Computed values

[TM] monoclinic Zr2GeSi2 (space group C2/c, #15): electronic density of states near the Fermi level (within about 0.2 eV) = 0.323 states/eV per atom
[r2SCAN] hexagonal Ta4Ti3 (space group P6/mmm, #191), in the Ta4V3 lattice: electronic density of states near the Fermi level (within about 0.2 eV) = 1.282 states/eV per atom
[HSE12s] orthorhombic Al2Rh (space group Pmmm, #47), in the Al2Cu lattice (remark: doubtful: it relaxed to a cell whose proportions differ from the given one's by over 8%): electronic density of states near the Fermi level (within about 0.2 eV) = 0.252 states/eV per atom
[PBEsol] orthorhombic ordered Ta0.5Nb0.5P (space group Pmm2, #25): electronic density of states near the Fermi level (within about 0.2 eV) = 0.109 states/eV per atom, shear modulus (VRH average) = 121.5 GPa, VRH Young's modulus = 305.8 GPa, VRH Poisson's ratio = 0.259, longitudinal acoustic velocity (polycrystalline average) = 6.442 km s⁻¹, polycrystalline shear wave velocity = 3.675 km s⁻¹
[LDA] cubic MgZrRu4 (space group F-43m, #216): electronic density of states near the Fermi level (within about 0.2 eV) = 1.107 states/eV per atom
[PBEsol] tetragonal MgPd2Ag (space group P4/mmm, #123), in the MgPd2Zn lattice: electronic density of states near the Fermi level (within about 0.2 eV) = 0.247 states/eV per atom, mean Fermi velocity ⟨v_F⟩ = 9.966 10⁵ m/s, free-carrier plasma energy averaged over all directions = 6.728 eV, Drude plasma frequency for light polarized in the basal plane = 6.609 eV, c-axis Drude plasma frequency = 6.960 eV, (ρλ)_avg over directions = 11.21 10⁻¹⁶ Ω m²
[vdW-DF2] MoGeSi (space group P4/mmm): electronic density of states near the Fermi level (within about 0.2 eV) = 0.221 states/eV per atom, shear modulus (VRH average) = 119.2 GPa, VRH Young's modulus = 274.6 GPa, elastic stiffness coefficient c11 = 268.6 GPa, elastic stiffness coefficient c12 = 70.15 GPa, elastic stiffness coefficient c13 = 55.31 GPa
[HSE06] cubic NbTa2Mo (space group Fm-3m, #225): electronic density of states near the Fermi level (within about 0.2 eV) = 0.933 states/eV per atom, mean Fermi velocity ⟨v_F⟩ = 6.908 10⁵ m/s